Computed values

| Formula | Case | Functional | Remark | Result |
|---|---|---|---|---|
| Ni(Me-amd)2 adsorbed on Al/Ni-terminated NiAl(110) precovered with 5.5 C2H5 per nm² | 1.64 nm² cell, Me-amd: N,N'-dimethylacetamidinate | r2SCAN+rVV10//rev-vdW-DF2 | the same calculation in rev-vdW-DF2 missed its lab check on clean surfaces; the layer rearranges into a lower form than its reference | adsorption energy (negative if bound) -0.79 eV |
| Ru(dmpd)2 adsorbed on Ru(0001) precovered with 5.0 O per nm² | 1.59 nm² cell, dmpd: 2,4-dimethylpentadienyl | r2SCAN+rVV10//rev-vdW-DF2 | the same calculation in rev-vdW-DF2 missed its lab check on clean surfaces | adsorption energy (negative if bound) -1.74 eV; change in adsorption energy from the clean surface (positive if weaker) 0.22 eV |
| AlH3(N(CH3)3) adsorbed on Mo(110) precovered with 2.3 (Cp) per nm² | 1.75 nm² cell | RPBE//rev-vdW-DF2 | the same calculation in rev-vdW-DF2 missed its lab check on clean surfaces; it may split as it lands | adsorption energy (negative if bound) -1.78 eV |
| HI adsorbed on Rh(111) precovered with 9.9 CO per nm² | 1.01 nm² cell | rev-vdW-DF2 | this method missed its lab check on clean surfaces; the layer rearranges into a higher form than its reference, and a lower one may exist | adsorption energy (negative if bound) -0.56 eV |